YbCdP<sub>2</sub>O<sub>7</sub> [P-1, #2] was studied in HSE06, where its computed least direct gap equals 1.06 eV.

CH<sub>8</sub>BN [Pnma, #62] was studied in HSE06, where its computed least direct gap equals 7.76 eV and its computed band gap with spin-orbit coupling equals 7.72 eV.

PdGa<sub>2</sub>Br<sub>6</sub>Cl<sub>2</sub> [C2/m, #12] was studied in HSE06, where its computed least direct gap equals 2.90 eV and its computed band gap with spin-orbit coupling equals 2.76 eV.

Rb<sub>3</sub>TaF<sub>7</sub> [Cm, #8] was studied in HSE06, where its computed least direct gap equals 1.97 eV.

alpha-P3N5 [C2/c] was studied in GW (G₀W₀@r2SCAN), where its computed least direct gap equals 6.23 eV, its quasiparticle weight at valence top equals 0.80 and its quasiparticle weight at conduction bottom equals 0.83.

Within HSE06, Cs2TiF5 [Pmmm] is found to have a computed least direct gap of 3.27 eV.

Within HSE06, CuMgFeF6 [P42nm] is found to have a computed least direct gap of 1.33 eV.

Na<sub>2</sub>LiPS<sub>4</sub> [I-42m, #121] was studied in HSE06, where its computed least direct gap equals 3.41 eV and its computed band gap with spin-orbit coupling equals 3.40 eV.